Simulation summary

Crystal & Symmetry & Case & observed & Functional & Remark & Ionization potential (IP) [eV] \\
\hline
S$_{4}$SnZr & P2/m & 2D form, thickness of 2 layers & - & PBE+D3(BJ) & - & 6.56 \\
chalcopyrite copper gallium disulfide(110) & - & 5.7 Å thick & - & GGA-PBE & - & 5.49 \\
Ga3As2Bi & I-4m2 & (100) surface, 8.5 Å film & - & LDA & - & 4.54 \\
AlB$_{3}$N$_{4}$ & - & 2D form & - & TPSS & - & 5.57 \\
orthorhombic CaZrO3 & Pnma & (100) surface, 8.7 Å film & - & GGA-PBE & - & 6.01 \\
cubic SrF2 & Fm-3m & (311) surface, 10.6 Å film & SrF2 (Fm-3m): ionisation energy 10.96 eV (printed as work function, counted from valence band top) & r²SCAN & - & 7.23 \\
ordered BiBr$_{0.5}$I$_{2.5}$ & Cm & 2D form, thickness of 2 layers & - & PBE+D3(BJ) & doubtful & 6.48 \\
rutile-type silicon dioxide(001) & - & 6.7 Å thick & SiO2 (amorphous): ionisation energy 9.4 eV & GGA-PBEsol & - & 6.85 \\
AlGaNP(11-20) & P3m1 & 3.5 Å thick & - & LDA & - & 5.85 \\
α-stannous oxide & - & 2D form, number of layers: 1 & SnO (P4/nmm): ionisation energy 4.65 eV (film, p-type, measured in air, photoelectron spectroscopy in air) & vdW-DF & - & 5.05 \\
ordered Ge$_{0.25}$Si$_{0.75}$(010) & P2$_{1}$/m & 3.9 Å slab, dangling bonds saturated with H & - & GGA-PBE & - & 5.58 \\
Bi$_{3}$SbSe$_{2}$Te$_{4}$(010) & Cm & 6.4 Å thick & - & GGA-PBE & - & 4.17 \\
ordered Hf$_{0.5}$Zr$_{0.5}$O$_{2}$(001) & P2$_{1}$/c & 10.7 Å thick & - & GGA-PBE & - & 6.50 \\
BiLuOS$_{2}$ & P4/nmm & 2D form, thickness of 2 layers & - & HSE06@PBE & - & 4.99 \\
indium(III) phosphide (InP) & - & (110)-oriented film, roughly 8 Å in thickness, outermost P sites occupied by Sb & - & HSE03 & - & 4.51 \\
2H β-gallium(II) selenide & - & 2D form, thickness of 2 layers & GaSe (phase not stated): ionisation energy 5.4 eV & optB86b-vdW & - & 5.64 \\